Computed values

MnIr4Ge6 (space group I-42m)
functional: vdW-DF-cx
remark: not the ground state
net moment: 0.4 μB per atom

Cr3Al2Ga2 (space group Cmmm)
functional: DFT-PBEsol
net moment: 0.8 μB per atom

IrCo2PtSi4 (space group Pmmm), on the lattice of IrCo2NiSi4
functional: DFT (LDA)
net moment: 0.0 μB per atom

LaGdNi4Ga2 (space group P-6m2), at 8 GPa
functional: DFT-HSE06
net moment: 0.9 μB per atom

cubic F6InV (space group Fm-3m, cubic)
functional: DFT-r2SCAN
net moment: 0.2 μB per atom

hexagonal Fe4GaN2Zn (space group P-6m2, hexagonal)
functional: DFT-HSE06
remark: doubtful: the cell isn't fully relaxed
net moment: 1.8 μB per atom

tetragonal Fe7GaN2 (space group P4/mmm, tetragonal)
functional: SCAN
net moment: 1.7 μB per atom

Co2Ni3 (space group Immm), on the lattice of Rh2Ni3
functional: DFT-PBEsol
remark: doubtful
net moment: 1.1 μB per atom

tetragonal Ba2F6FePb (space group P4/mmm, tetragonal), using the Ba2FePbO6 cell parameters
functional: DFT-HSE06
net moment: 0.2 μB per atom

cubic Fe2MnPt (space group Fm-3m, cubic)
functional: DFT-HSE06
net moment: 2.8 μB per atom

tetragonal Fe5Pt2Rh (space group I4/mmm, tetragonal), (001)-plane biaxial strain: +2%
functional: DFT (LDA)
net moment: 1.7 μB per atom

trigonal Co3GeOs2 (space group P-3m1, trigonal)
functional: DFT (LDA)
net moment: 0.1 μB per atom

tetragonal BiN2U2 (space group I4/mmm, tetragonal), (001)-plane biaxial strain: +2.4%
functional: DFT-HSE06
net moment: 0.7 μB per atom

tetragonal CrF6Hf (space group I4/mmm, tetragonal), opposite spins on successive (101) layers
functional: SCAN+rVV10
net moment: 0.0 μB per atom

monoclinic InO7V3 (space group P2_1/m, monoclinic)
functional: PBE+U
net moment: 0.4 μB per atom

MnPd2Al (space group I4/mmm), on the lattice of MnPd2Ga
functional: v2-sregTM
net moment: 1.0 μB per atom